ScHfZrAl3 (Imm2) was studied in optB88-vdW (remark: doubtful: it includes the strain energy of another functional's geometry), where its ΔE_mix vs. Imma ScZr2Al3 and Imma ScHf2Al3 equals -0.425 meV per atom.